Computed values

compound & symmetry & method & longitudinal sound speed in the polycrystalline material [km/s] & polycrystalline transverse sound velocity [km/s] & Θ$_{D}$ (elastic) [K] \\
\hline
RuPt7 & Fm-3m & PET-OMAD-S (machine-learned potential) & 4.319 & 1.954 & 267.3 \\